We ran B3LYP-D4/C-PCM on the initial intermediate in aqueous-phase Ga–P bond breaking by H3PO4 in the Ga(OH)2(H2O)–PH2 cluster model of GaP (2 further explicit waters, etchant at 1 mol/L, a path on which the metal first binds the new group; at this point: with the bond whole and a new group other than water on the metal) and found that its Ga-P bond distance (bond to the leaving group) is 2.320 Å.